Simulation summary

With vdW-DF-cx, we obtain for ordered InTe₀.₅Se₀.₅ [Fmmm, orthorhombic] (-0.75% biaxial strain parallel to (010)) a ΔE vs. the undeformed cell of 0.680 meV/atom and a direction-averaged in-plane stress σip (positive for tension) of -0.512 GPa.